1. CaZnSn (110) surface (F-43m, No. 216), 9.3-Å-thick slab: r2SCAN+D3(BJ)-ATM (remark: doubtful) electronic DOS in a window of about ±0.2 eV centered on the Fermi energy 0.085 states/eV per atom
2. Zr5FeZn4 (P4/mmm, No. 123): PBEsol electronic DOS in a window of about ±0.2 eV centered on the Fermi energy 0.451 states/eV per atom, spin polarisation of the electronic states near the Fermi level 6.73 %, Hill shear modulus 37.07 GPa, Young's modulus (Voigt–Reuss–Hill average) 101.1 GPa, single-crystal elastic constant C11 169.0 GPa, single-crystal elastic constant C12 101.9 GPa
3. MnFeS2 (P-4m2, No. 115), ultrathin sheet, 1 monolayer: r2SCAN+D3(BJ) electronic DOS in a window of about ±0.2 eV centered on the Fermi energy 0.879 states/eV per atom, spin polarisation of the electronic states near the Fermi level 2.96 %, highest spin moment of any atom 3.672 Bohr magnetons
4. CsCl-type ZrCo (110) surface, 6.7-Å-thick slab: r2SCAN (remark: not the ground state) electronic DOS in a window of about ±0.2 eV centered on the Fermi energy 0.709 states/eV per atom, spin polarisation of the electronic states near the Fermi level -13.79 %, highest spin moment of any atom 1.472 Bohr magnetons
5. Sc2Pd3Sn2 (R3m): r2SCAN+SOC electronic DOS in a window of about ±0.2 eV centered on the Fermi energy 0.633 states/eV per atom
6. Be2Re, (10-10) slab, thickness ~11 Å, Zn replacing the outermost Be atoms: HSE06 electronic DOS in a window of about ±0.2 eV centered on the Fermi energy 0.286 states/eV per atom
7. Nb4VMn5 (101) surface (P4/mmm, No. 123), 8.8-Å-thick slab: r2SCAN+rVV10 electronic DOS in a window of about ±0.2 eV centered on the Fermi energy 0.699 states/eV per atom
8. Ti3Pd3Ge2Si (10-10) surface (P-62m, No. 189), 11.3-Å-thick slab: HSEsol electronic DOS in a window of about ±0.2 eV centered on the Fermi energy 0.438 states/eV per atom
9. Zr3Ta2C5, (100) film, about 14 Å thick ({211} on the underlying cubic axes), with Mo for the outermost Ta: r2SCAN electronic DOS in a window of about ±0.2 eV centered on the Fermi energy 0.320 states/eV per atom
10. IrNi (R-3m, No. 166): rev-vdW-DF2 electronic DOS in a window of about ±0.2 eV centered on the Fermi energy 1.520 states/eV per atom, average band velocity magnitude at EF 3.496 10⁵ m/s
11. La2ScGe2, (100) slab, slab thickness of about 8 Å, indexed in the ordered cell, La atoms nearest the surface replaced with Y: HSE06 electronic DOS in a window of about ±0.2 eV centered on the Fermi energy 0.913 states/eV per atom
12. V3Mo2Rh (P4/mmm, No. 123): PBEsol electronic DOS in a window of about ±0.2 eV centered on the Fermi energy 0.829 states/eV per atom, Hill shear modulus 70.42 GPa, Young's modulus (Voigt–Reuss–Hill average) 192.7 GPa, single-crystal elastic constant C11 393.8 GPa, single-crystal elastic constant C12 187.7 GPa, single-crystal elastic constant C13 151.6 GPa
13. Hf3Cu (P4/mmm), (110) surface, 8.8 Å film: r2SCAN (remark: doubtful) electronic DOS in a window of about ±0.2 eV centered on the Fermi energy 1.136 states/eV per atom
14. Ru2CoAl3 (101) surface (P4/mmm, No. 123), 13.9-Å-thick slab: HSE06 (remark: doubtful: the cells may be in different spin or electronic states, so their differences needn't come from the stated change) electronic DOS in a window of about ±0.2 eV centered on the Fermi energy 0.371 states/eV per atom
15. ordered Ta0.5Nb0.5C (101) surface (I41/amd, No. 141), 11.9-Å-thick slab: PBEsol electronic DOS in a window of about ±0.2 eV centered on the Fermi energy 0.318 states/eV per atom
16. SrCa2Zn2Si2 (11-20) surface (R-3m, No. 166), 4.2-Å-thick slab: HSE06 electronic DOS in a window of about ±0.2 eV centered on the Fermi energy 0.595 states/eV per atom